Formula & Space group & System & Functional & Remark & Result \\
\hline
amorphous HfO$_{2}$ capacitor with TiN(001) electrodes and 5.2 excess O atoms per nm² & - & Hf atom (bonded to 6 O at 1.95 to 2.20 Å; bonded to the added O; 3.9 Å into the amorphous HfO2 from the electrode's outer plane) at interstitial O (4.3 Å into the amorphous HfO2 from the electrode's outer plane) in a stack & LAK ΔSCF on r2SCAN geometries & atoms' shifts narrowly missed their lab check; one small model of the interface; the stack has a lower, rebuilt form; includes a wider rearrangement of the stack; atoms move off their sites; the shift's zero is unsure by a few tenths of an eV; the frozen core made Hf's shifts 21% too large in test molecules & E$_{B}$(Hf 4f) − ⟨E$_{B}$⟩(Hf 4f in defect-free amorphous HfO$_{2}$, 3–5.5 Å from the metal) -0.28 eV \\
bilayer of a-HfO$_{2}$ on top of a-Al$_{2}$O$_{3}$ & - & Hf atom (bonded to 7 O at 1.97 to 2.50 Å; 3.4 Å from the defect's centre; 1.0 Å into the amorphous HfO2 from the interface) at interstitial H (charge +1; 1.9 Å into the amorphous Al2O3 from the interface) in a stack & PBEsol ΔSCF on HSE06 geometries & atoms' shifts narrowly missed their lab check; one small model of the interface; the frozen core made Hf's shifts 21% too large in test molecules & Hf 4f core-level shift relative to the same atom in the defect-free structure 0.19 eV; initial-state term of ΔE$_{B}$(Hf 4f) relative to the same atom in the defect-free model 0.18 eV; contribution of final-state screening to the hafnium 4f XPS shift compared with the same atom without the defect 0.01 eV \\
ordered Hf$_{0.5}$Zr$_{0.5}$O$_{2}$ & Pc, monoclinic & oxygen-site nitrogen, polar orthorhombic phase, Hf and Zr in alternate (001) planes, charge +3, on the O site with 2 Zr at 2.04 to 2.16 Å and 1 Hf at 2.13 Å, atom: Hf with 6 O at 2.05 to 2.13 Å and 1 N at 2.19 Å, 2.2 Å from the defect & r2SCAN ΔSCF & such values missed their lab check, which had only other elements; the frozen core may make Hf's shifts 10 to 20% too large & ΔE$_{B}$(Hf 4f) relative to the perfect crystal 0.23 eV; Hf 4f BE shift due to initial-state effects, relative to the perfect lattice 0.28 eV; final-state contribution to the Hf 4f core-level shift relative to the perfect crystal -0.05 eV \\
orthorhombic Hf$_{0.5}$Zr$_{0.5}$O$_{2}$(100)/amorphous SiO$_{2}$ stack & - & Hf atom (bonded to 7 O at 2.06 to 2.46 Å; 2.0 Å from the defect's centre; 1.4 Å into the orthorhombic Hf0.5Zr0.5O2 from the interface) at an O vacancy (charge +2; 0.3 Å into the orthorhombic Hf0.5Zr0.5O2 from the interface) in a stack & r2SCAN ΔSCF on HSE06 geometries & atoms' shifts narrowly missed their lab check; one small model of the interface; the alloy is an ordered stand-in; includes a wider rearrangement of the stack; atoms move off their sites; the defect has rebonded away from its first site; the frozen core made Hf's shifts 21% too large in test molecules & Hf 4f core-level shift relative to the same atom in the defect-free structure 0.66 eV \\
monoclinic HfO$_{2}$ & - & hafnium vacancy defect, charge -4, atom: Hf with 7 O at 1.93 to 2.41 Å, 3.1 Å from the defect & PBEsol ΔSCF on r2SCAN geometries & such values missed their lab check, which had only other elements; the frozen core may make Hf's shifts 10 to 20% too large & ΔE$_{B}$(Hf 4f) relative to the perfect crystal -1.16 eV \\
bilayer of a-HfO$_{2}$ on top of a-SiO$_{2}$ & - & Hf atom (bonded to 6 O at 2.06 to 2.29 Å; 0.0 Å from the defect's centre; 2.0 Å into the amorphous HfO2 from the interface) at a regular Hf atom (as a self-trapping site) (charge -1; spin moment 1 μB; 2.0 Å into the amorphous HfO2 from the interface) in a stack & HSE06 ΔSCF & atoms' shifts narrowly missed their lab check; one small model of the interface; the mean of any spin-split line; includes a wider rearrangement of the stack; the frozen core made Hf's shifts 21% too large in test molecules & Hf 4f core-level shift relative to the same atom in the defect-free structure -1.26 eV \\
bilayer of a-HfO$_{2}$ on top of a-In$_{2}$O$_{3}$ & - & Hf atom (bonded to 5 O at 1.99 to 2.25 Å and 1 N at 2.25 Å; bonded to the added N; 0.6 Å into the amorphous HfO2 from the interface) at an O vacancy with added NH (charge 0; 1.0 Å into the amorphous In2O3 from the interface) in a stack & HSE06 ΔSCF & atoms' shifts narrowly missed their lab check; one small model of the interface; the frozen core made Hf's shifts 21% too large in test molecules & Hf 4f core-level shift relative to the same atom in the defect-free structure 0.00 eV \\
HfO2/SiO2 on Si(001) (model 2) & - & Hf atom (bonded to 7 O at 1.98 to 2.41 Å; 1.7 Å into the amorphous HfO2 from the SiO2/HfO2 interface nearest the channel's upper face) in a stack & HSE06 ΔSCF & atoms' shifts narrowly missed their lab check; one small model of the interface; a final state kept from drawing electrons into an empty level; the frozen core made Hf's shifts 21% too large in test molecules & Hf 4f core-electron binding energy shift (ΔCEBE), with the a-HfO$_{2}$ interior average set to zero 0.18 eV \\
non-crystalline HfO$_{2}$ on top of a single WS$_{2}$ monolayer & - & Hf atom (bonded to 6 O at 1.96 to 2.17 Å; 5.2 Å into the amorphous HfO2 from the interface) in a stack & HSE06 ΔSCF on HSE06+D3(BJ) geometries & atoms' shifts narrowly missed their lab check; one small model of the interface; the frozen core made Hf's shifts 21% too large in test molecules & Hf 4f core-electron binding energy shift (ΔCEBE), with the a-HfO$_{2}$ interior average set to zero -0.32 eV \\
Pt(111)/a-HfO$_{2}$/Pt(111) & - & Hf atom (bonded to 7 O at 2.06 to 2.76 Å; 4.0 Å into the amorphous HfO2 from the electrode's outer plane) in a stack & LAK ΔSCF on r2SCAN geometries & atoms' shifts narrowly missed their lab check; one small model of the interface; the stack has a lower, rebuilt form; the shift's zero is unsure by a few tenths of an eV; the frozen core made Hf's shifts 21% too large in test molecules & ΔE$_{B}$(Hf 4f) relative to the a-HfO$_{2}$ average taken 3–5.5 Å from the metal electrode -0.02 eV \\
quartz (SiO$_{2}$) & P3$_{2}$21, trigonal & hafnium–phosphorus defect pair (Hf$_{Si}$–P$_{Si}$), charge +1, atom: Hf with 4 O at 1.90 to 2.00 Å, part of the defect & HSE06 ΔSCF on r2SCAN geometries & such values missed their lab check, which had only other elements; the frozen core may make Hf's shifts 10 to 20% too large & Hf 4f core-level binding energy shift relative to substitutional Hf on the Si site in charge state 0 1.26 eV \\
non-crystalline HfO$_{2}$ on top of a single MoS$_{2}$ monolayer & - & Hf atom (bonded to 6 O at 1.99 to 2.27 Å; 2.6 Å from the defect's centre; 5.1 Å into the amorphous HfO2 from the interface) at interstitial H (charge +1; 5.9 Å into the amorphous HfO2 from the interface) in a stack & HSE06 ΔSCF on HSE06+D3(BJ) geometries & atoms' shifts narrowly missed their lab check; one small model of the interface; the frozen core made Hf's shifts 21% too large in test molecules & Hf 4f core-level shift relative to the same atom in the defect-free structure 0.52 eV \\